r2SCAN meta-GGA gives rhombohedral Cd7S5SeTe in R3m (at 1.5 GPa) a lattice constant a of 3.912 Å, a lattice constant c of 67.68 Å, a density of 6.406 g/cm³, a mean distance to the nearest neighbour of 2.747 Å, a shortest distance from Cd to its first shell of neighbours of 2.714 Å and a longest distance from Cd to its first shell of neighbours of 2.976 Å.